* wurtzite ZnO with Al on 4.17% of the cation sites and compensating vacancies on 2.08% of the cation sites, stress-free, one quasi-random Zn45Al2O48 cell, single domain: DFT-LDA (remark: the same calculation in r2SCAN+rVV10 missed its lab check) piezoelectric constant d33 12.1 pm/V, piezoelectric constant d31 -5.9 pm/V, piezoelectric constant d15 -13.9 pm/V, piezoelectric constant d33,f of a clamped film (along c) 6.06 pm/V
* polar orthorhombic Hf0.75Zr0.25O2 with Ti substituting for 6.25% of the cations, stress-free, one Hf23Zr7Ti2O64 SQS, monodomain, 1 = long axis, 3 = polarization direction with fluorite as the nonpolar reference: DFT-LDA (remark: not checked against measurements) piezoelectric constant d33 -2.6 pm/V, piezoelectric constant d31 -2.2 pm/V, piezoelectric constant d32 -2.1 pm/V, piezoelectric constant d15 -2.7 pm/V, piezoelectric constant d24 8.5 pm/V, piezoelectric constant d33,f of a clamped film (along c) -4.05 pm/V
* polar orthorhombic (Pca21) HfO2 with Se on 1.56% of the anion sites, stress-free, Hf32O63Se cell, single domain, axis 1 the long one and 3 along the polarization as counted from fluorite: r²SCAN (remark: not checked against measurements) piezoelectric constant d33 -1.8 pm/V, piezoelectric constant d31 -3.7 pm/V, piezoelectric constant d32 -1.9 pm/V, piezoelectric constant d15 -3.4 pm/V, piezoelectric constant d24 7.4 pm/V, piezoelectric constant d33,f of a clamped film (along c) -3.48 pm/V
* Ca-doped polar orthorhombic (Pca2_1) HfO2 with Ca on 3.12% of cation sites, compensating vacancies on 1.56% and uncompensated vacancies on 3.12% of the O sites, stress-free, one Hf31CaO61 SQS, monodomain, 1 = long axis, 3 = polarization direction with fluorite as the nonpolar reference: DFT-LDA (remark: not checked against measurements) piezoelectric constant d33 -3.4 pm/V, piezoelectric constant d31 -0.5 pm/V, piezoelectric constant d32 -1.9 pm/V, piezoelectric constant d15 -1.2 pm/V, piezoelectric constant d24 7.3 pm/V, piezoelectric constant d33,f of a clamped film (along c) -4.29 pm/V
* polar orthorhombic (Pca21) Hf0.5Zr0.5O2 with La on 3.12% of the cation sites and H on 1.56% of the anion sites, stress-free, one quasi-random Zr16Hf15LaO63H cell, single domain, axis 1 the long one and 3 along the polarization as counted from fluorite: DFT-LDA (remark: not checked against measurements) piezoelectric constant d33 -3.2 pm/V, piezoelectric constant d31 -1.1 pm/V, piezoelectric constant d32 -2.3 pm/V, piezoelectric constant d15 -1.8 pm/V, piezoelectric constant d24 7.8 pm/V, piezoelectric constant d33,f of a clamped film (along c) -4.39 pm/V
* polar o-HfO2 co-doped on the cation sublattice with Ca (6.25%) and Ta (12.5%), stress-free, one Hf26Ta4Ca2O64 SQS, monodomain, 1 = long axis, 3 = polarization direction with fluorite as the nonpolar reference: r²SCAN+rVV10 (remark: not checked against measurements; the atoms moved further after the cell was relaxed, which leaves some stress) piezoelectric constant d33 -2.6 pm/V, piezoelectric constant d31 -3.3 pm/V, piezoelectric constant d32 -1.8 pm/V, piezoelectric constant d15 -1.9 pm/V, piezoelectric constant d24 8.3 pm/V, piezoelectric constant d33,f of a clamped film (along c) -4.18 pm/V
* polar o-HfO2 co-doped on the cation sublattice with Ca (3.12%) and Mo (3.12%), stress-free, one Hf30CaMoO64 SQS, monodomain, 1 = long axis, 3 = polarization direction with fluorite as the nonpolar reference: GGA-PBEsol (remark: not checked against measurements) piezoelectric constant d33 -1.9 pm/V, piezoelectric constant d31 -4.4 pm/V, piezoelectric constant d32 -1.9 pm/V, piezoelectric constant d15 -3.1 pm/V, piezoelectric constant d24 8.3 pm/V, piezoelectric constant d33,f of a clamped film (along c) -3.76 pm/V
* polar orthorhombic (Pca21) HfO2 with La on 3.12% of the cation sites and H on 1.56% of the anion sites, stress-free, one quasi-random Hf31LaO63H cell, single domain, axis 1 the long one and 3 along the polarization as counted from fluorite: r²SCAN (remark: not checked against measurements) piezoelectric constant d33 -1.7 pm/V, piezoelectric constant d31 -3.9 pm/V, piezoelectric constant d32 -1.6 pm/V, piezoelectric constant d15 -3.5 pm/V, piezoelectric constant d24 6.1 pm/V, piezoelectric constant d33,f of a clamped film (along c) -3.31 pm/V
* wurtzite ZnO doped with Na on 8.33% of cation sites and charge-compensated by vacancies on 4.17% of the O sites, no applied stress, one SQS realization with cell contents Zn44Na4O46, uniformly poled (one domain): r²SCAN (remark: the same calculation in r2SCAN+rVV10 missed its lab check) piezoelectric constant d33 12.8 pm/V, piezoelectric constant d31 -6.3 pm/V, piezoelectric constant d15 -14.3 pm/V, piezoelectric constant d33,f of a clamped film (along c) 6.52 pm/V
* polar o-ZrO2 co-doped on the cation sublattice with Sr (6.25%) and Ta (12.5%), stress-free, one Zr26Ta4Sr2O64 SQS, monodomain, 1 = long axis, 3 = polarization direction with fluorite as the nonpolar reference: GGA-PBEsol (remark: not checked against measurements) piezoelectric constant d33 -0.9 pm/V, piezoelectric constant d31 -4.2 pm/V, piezoelectric constant d32 -3.8 pm/V, piezoelectric constant d15 -2.2 pm/V, piezoelectric constant d24 14.2 pm/V, piezoelectric constant d33,f of a clamped film (along c) -3.38 pm/V
* polar o-ZrO2 co-doped on the cation sublattice with La (12.5%) and W (6.25%), stress-free, one Zr26La4W2O64 SQS, monodomain, 1 = long axis, 3 = polarization direction with fluorite as the nonpolar reference: r²SCAN (remark: not checked against measurements) piezoelectric constant d33 -4.5 pm/V, piezoelectric constant d31 -11.2 pm/V, piezoelectric constant d32 0.7 pm/V, piezoelectric constant d15 -6.7 pm/V, piezoelectric constant d24 7.0 pm/V, piezoelectric constant d33,f of a clamped film (along c) -6.63 pm/V
* polar orthorhombic (Pca21) HfO2 with La on 9.38% of the cation sites and V on 9.38% of the cation sites, stress-free, one quasi-random Hf26La3V3O64 cell, single domain, axis 1 the long one and 3 along the polarization as counted from fluorite: r²SCAN+rVV10 (remark: not checked against measurements; the polar phase is strongly distorted) piezoelectric constant d33 -6.6 pm/V, piezoelectric constant d31 -45.4 pm/V, piezoelectric constant d32 -2.6 pm/V, piezoelectric constant d15 -26.7 pm/V, piezoelectric constant d24 10.6 pm/V, piezoelectric constant d33,f of a clamped film (along c) -9.85 pm/V
* polar orthorhombic (Pca21) Hf0.5Zr0.5O2 with Al on 6.25% of the cation sites and F on 3.12% of the anion sites, stress-free, one Hf15Zr15Al2O62F2 SQS, monodomain, 1 = long axis, 3 = polarization direction with fluorite as the nonpolar reference: GGA-PBEsol (remark: not checked against measurements) piezoelectric constant d33 -1.8 pm/V, piezoelectric constant d31 -4.8 pm/V, piezoelectric constant d32 -2.2 pm/V, piezoelectric constant d15 -5.1 pm/V, piezoelectric constant d24 8.0 pm/V, piezoelectric constant d33,f of a clamped film (along c) -3.85 pm/V
* polar orthorhombic (Pca21) HfO2 with La on 12.5% of the cation sites and compensating vacancies on 3.12% of the O sites, with the dopants filling adjacent cation planes in turn, normal to the polar phase's a axis, stress-free, Hf28La4O62 cell, single domain, axis 1 the long one and 3 along the polarization as counted from fluorite: HSE (remark: not checked against measurements) piezoelectric constant d33 -0.8 pm/V, piezoelectric constant d31 -1.8 pm/V, piezoelectric constant d32 -1.0 pm/V, piezoelectric constant d15 -0.4 pm/V, piezoelectric constant d24 9.2 pm/V, piezoelectric constant d33,f of a clamped film (along c) -1.72 pm/V
* polar o-Hf0.5Zr0.5O2 co-doped on the cation sublattice with Sc (12.5%) and W (6.25%), stress-free, one Hf13Zr13Sc4W2O64 SQS, monodomain, 1 = long axis, 3 = polarization direction with fluorite as the nonpolar reference: r²SCAN+rVV10 (remark: not checked against measurements) piezoelectric constant d33 -2.6 pm/V, piezoelectric constant d31 -5.2 pm/V, piezoelectric constant d32 -2.5 pm/V, piezoelectric constant d15 -4.9 pm/V, piezoelectric constant d24 7.0 pm/V, piezoelectric constant d33,f of a clamped film (along c) -4.71 pm/V
* polar orthorhombic Hf0.25Zr0.75O2 with Si substituting for 6.25% of the cations, stress-free, one Zr23Hf7Si2O64 SQS, monodomain, 1 = long axis, 3 = polarization direction with fluorite as the nonpolar reference: GGA-PBEsol (remark: not checked against measurements; a more distorted form of the stress-free polar phase is lower; uncertain, as one strain is very soft) piezoelectric constant d33 -3.4 pm/V, piezoelectric constant d31 -5.1 pm/V, piezoelectric constant d32 -2.0 pm/V, piezoelectric constant d15 -10.0 pm/V, piezoelectric constant d24 14.4 pm/V
* polar orthorhombic (Pca21) Hf0.5Zr0.5O2 with Ge on 3.12% of the cation sites and Ce on 3.12% of the cation sites, stress-free, one quasi-random Hf15Zr15GeCeO64 cell, single domain, axis 1 the long one and 3 along the polarization as counted from fluorite: r²SCAN+rVV10 (remark: not checked against measurements) piezoelectric constant d33 -2.5 pm/V, piezoelectric constant d31 -3.3 pm/V, piezoelectric constant d32 -2.3 pm/V, piezoelectric constant d15 -3.1 pm/V, piezoelectric constant d24 8.3 pm/V, piezoelectric constant d33,f of a clamped film (along c) -4.22 pm/V
* C-doped Pca2₁ ZrO2 with C substituting on 3.12% of the anion sublattice and compensating O vacancies on 3.12% of O sites, zero external stress, Zr32C2O60 periodic cell, one domain, index 1 for the long axis and 3 for the polar axis, pointing along P relative to fluorite: r²SCAN+rVV10 (remark: not checked against measurements) piezoelectric constant d33 -1.0 pm/V, piezoelectric constant d31 -0.2 pm/V, piezoelectric constant d32 -2.8 pm/V, piezoelectric constant d15 -0.3 pm/V, piezoelectric constant d24 13.1 pm/V, piezoelectric constant d33,f of a clamped film (along c) -2.03 pm/V
* polar orthorhombic (Pca21) ZrO2 with Ba on 6.25% of the cation sites and Ta on 12.5% of the cation sites, stress-free, one quasi-random Zr26Ta4Ba2O64 cell, single domain, axis 1 the long one and 3 along the polarization as counted from fluorite: GGA-PBEsol (remark: not checked against measurements) piezoelectric constant d33 -2.3 pm/V, piezoelectric constant d31 -4.7 pm/V, piezoelectric constant d32 -4.7 pm/V, piezoelectric constant d15 -4.3 pm/V, piezoelectric constant d24 8.1 pm/V, piezoelectric constant d33,f of a clamped film (along c) -5.29 pm/V